Within rev-vdW-DF2, silicon tetrafluoride (I-42m) is found to have a ΔEf of -3.19 eV per atom.
Within DFT-HSE06, C24ClF11Pb6 (P1) is found to have a computed band gap of 0.00 eV.